{"compound": "Zn6NAsBi2", "space_group": "Fm-3m, No. 225", "method": "PBEsol+D3(BJ)", "density of states within about 0.2 eV of the Fermi level [states/eV per atom]": 0.459}
{"compound": "Lu2ScO2", "space_group": "I4/mmm, No. 139", "method": "HSEsol", "density of states within about 0.2 eV of the Fermi level [states/eV per atom]": 0.559}
{"compound": "Zn7Cu", "space_group": "Fmmm, No. 69", "system": "-1.5% biaxial strain in the (010) plane", "method": "r2SCAN+D3(BJ)", "remark": "doubtful: the k-mesh, or the interpolation on it, may be too coarse", "density of states within about 0.2 eV of the Fermi level [states/eV per atom]": 0.286}
{"compound": "Hg7Cu", "space_group": "Fmmm, No. 69", "method": "LDA (VWN)", "density of states within about 0.2 eV of the Fermi level [states/eV per atom]": 0.331}
{"compound": "Co2Pd6Ni", "space_group": "Fmmm, No. 69", "system": "-1.5% biaxial strain in the (001) plane", "method": "PBEsol", "density of states within about 0.2 eV of the Fermi level [states/eV per atom]": 1.032, "spin polarisation near the Fermi level [%]": -65.98, "largest spin moment on one atom [μB]": 2.014, "energy relative to the unstrained cell [meV/atom]": 5.103, "mean in-plane stress, positive in tension [GPa]": -4.230}
{"compound": "La4PTe3", "space_group": "I4/mmm, No. 139", "method": "LDA", "density of states within about 0.2 eV of the Fermi level [states/eV per atom]": 0.585}
{"compound": "Ta2B", "space_group": "I4/mcm, No. 140", "system": "+3% uniaxial strain along [100]", "method": "HSE06", "density of states within about 0.2 eV of the Fermi level [states/eV per atom]": 0.341}
{"compound": "Au4Pb", "space_group": "I4/mmm, No. 139", "method": "WC", "density of states within about 0.2 eV of the Fermi level [states/eV per atom]": 0.333}
{"compound": "TiRuNi2Si5", "space_group": "P3m1, No. 156", "method": "WC", "density of states within about 0.2 eV of the Fermi level [states/eV per atom]": 0.304}
{"compound": "Ti2AlN", "space_group": "P6_3/mmc, No. 194", "system": "+1.5% biaxial strain in the (11-20) plane", "method": "vdW-DF3-opt1", "density of states within about 0.2 eV of the Fermi level [states/eV per atom]": 0.480}
{"compound": "MnAuNiAl", "space_group": "Pmmm, No. 47", "system": "on the lattice of MnRhNiAl", "method": "r2SCAN", "density of states within about 0.2 eV of the Fermi level [states/eV per atom]": 0.454, "mean Fermi velocity [10⁵ m/s]": 5.786, "spin polarisation near the Fermi level [%]": -26.39, "largest spin moment on one atom [μB]": 3.873, "orbital moment of the most magnetic element [μB]": 0.007}
{"compound": "CuO", "space_group": "P4_2/mmc, No. 131", "system": "+0.75% biaxial strain in the (110) plane", "method": "PBEsol", "density of states within about 0.2 eV of the Fermi level [states/eV per atom]": 0.553, "mean Fermi velocity [10⁵ m/s]": 3.025, "energy relative to the unstrained cell [meV/atom]": 0.479, "mean in-plane stress, positive in tension [GPa]": 1.006}